Computed values

Sc2GaSb (space group Cmcm) / r2SCAN meta-GGA / K_0: 71 GPa
WCo2Ni (space group P4/mmm), +2.4% uniaxial deformation along [001] / DFT-LDA / ⟨v_F⟩: 2.396 10⁵ m/s
Ta2MoSi2 (space group P4/mbm) / GGA-PBEsol / theoretical bandgap: 0.00 eV
MnTe (space group P63/mmc), ε_biax = +1% in the (0001) plane / GGA-PBEsol (remark: doubtful) / length of lattice vector c: 6.185 Å [experiment: unstrained MnTe (NiAs type, P63/mmc): a = 4.12, c = 6.69 Å]
In2Te3 (space group F-43m) / BEEF-vdW / formation energy: -0.28 eV atom⁻¹ [experiment: In2Te3 (ZnS type, F-43m): formation enthalpy -199 kJ/mol (298 K)]
InGa2S4 (space group Pm) / DFT-LDA (remark: doubtful: it includes the strain energy of another functional's geometry) / formation energy: -0.71 eV atom⁻¹
Y6NiGe2 (space group P-62m), ε_biax = +2% in the (10-10) plane / r2SCAN meta-GGA / V/N: 25.5 Å³/atom
AuAg2In2 (space group I4mm) / rMS-RPBEl (remark: doubtful: the k-mesh, or the interpolation on it, may be too coarse) / density of states N(E) averaged over approximately E_F ± 0.2 eV: 0.264 states/eV per atom